Simulation summary

crystal; symmetry; system; theory; remark; defect formation energy [eV]
rhombohedral PbSnSTe; R3m; neutral V_Sn, 28-atom supercell, referenced to the pure elements; GGA-PBEsol; doubtful; 0.91